First-principles data

r²SCAN with semicore states run on amorphous multicomponent oxide with In, Ga and Zn cations in a mole ratio of 2:1:3, Zn atom (bonded to 4 O at 1.92 to 2.06 Å), defect-free, melt-quenched sample 3 (remark: such values missed their lab check; a learned potential made the glass) finished: quadrupole coupling C_Q of ⁶⁷Zn = 13.7 MHz
HSE06 on r²SCAN geometries run on amorphous In-Zn-O with In:Zn = 1:2, Zn atom (bonded to 4 O; 3.82 Å from the defect) at interstitial H (charge -1; as a hydroxyl; nearest metals Zn at 2.2 Å, Zn at 2.4 Å, Zn at 2.5 Å, In at 2.7 Å and In at 2.7 Å) (remark: such values missed their lab check; a learned potential made the glass; metals trap two of the electrons, and in HSE06 such forms are almost never as stable as charge +1; includes a lasting rearrangement of the glass; the sign means little, as η is near 1) finished: quadrupole coupling C_Q of ⁶⁷Zn = 23.2 MHz
DFT-r2SCAN run on amorphous In-Zn-O with In:Zn = 1:5, Zn atom (with a share of the trapped electrons; neighbours O at 1.96, 1.96 and 2.13 Å; nearest metal In at 2.61 Å; 4.0 Å from the defect) at interstitial H (charge -1; as a hydroxyl; nearest metals Zn at 2.3 Å, Zn at 2.3 Å, Zn at 2.5 Å, Zn at 2.5 Å and In at 2.6 Å) (remark: such values missed their lab check; a learned potential made the glass; it may ionize in a larger cell; metals trap two of the electrons, and in HSE06 such forms are almost never as stable as charge +1) finished: quadrupole coupling C_Q of ⁶⁷Zn = 17.7 MHz, field-gradient asymmetry η = 0.57
LAK on r²SCAN geometries run on amorphous Ga-Zn-O with Ga:Zn = 1:5, Zn atom (bonded to 5 O; 3.14 Å from the defect) at an O vacancy holding one H (charge +1; as H on metal; the missing O was bonded to 4 Zn; nearest metals Zn at 1.9 Å, Zn at 2.0 Å, Zn at 2.0 Å, Zn at 2.4 Å and Zn at 3.1 Å) (remark: such values missed their lab check; a learned potential made the glass) finished: quadrupole coupling C_Q of ⁶⁷Zn = -17.8 MHz
LAK on r²SCAN geometries run on amorphous Ga-Zn-O with Ga:Zn = 1:2, Zn atom (bonded to 4 O at 1.94 to 2.13 Å), defect-free, melt-quenched sample 7 (remark: such values missed their lab check; a learned potential made the glass) finished: quadrupole coupling C_Q of ⁶⁷Zn = 33.0 MHz
LAK on r²SCAN geometries run on amorphous In-Ga-Zn oxide (In:Ga:Zn = 1:3:6), Zn atom (bonded to 4 O at 1.95 to 2.04 Å), defect-free, quenched sample 6 (remark: such values missed their lab check; a learned potential made the glass) finished: quadrupole coupling C_Q of ⁶⁷Zn = 19.3 MHz